[HSE06 on r2SCAN geometries] low-density a-InGaZnO4 (ρ = 4.75 g/cm³), Ga atom (bonded to 4 O; 2.81 Å from the defect) at interstitial H (charge -1; as H on metal; nearest metals Ga at 1.6 Å, Ga at 2.0 Å, Ga at 2.8 Å, Zn at 3.3 Å and In at 3.4 Å) (remark: such values missed their lab check; a learned potential made the glass; usually not the lowest form at this charge): ⁷¹Ga C_Q = -19.7 MHz